Simulation summary

| compound | symmetry | theory | remark | highest Γ-point phonon frequency [cm^-1] |
|---|---|---|---|---|
| InB3Sb2As2 | Amm2, #38 | MACE-MPA-0 (machine-learned potential) | without LO-TO splitting | 453 |